Simulation summary

silicon carbodiimide nitride (No. 41), Pb_{Si}; r2SCAN with HSE06 band edges; highest stable charge q 0.00 e; lowest charge state that is stable -2 e
ordered Ga0.5Al0.5Sb (No. 115), Ni_{Ga}, alloy with ordered site occupancies; r2SCAN+rVV10 with HSE06 band edges (remark: this method missed its lab check); highest stable charge q 0.00 e
rhombohedral barium titanate, Pb_{Ba}; hybrid DFT (HSE06) (remark: a further charge may be stable); highest stable charge q 2 e; lowest charge state that is stable 0.00 e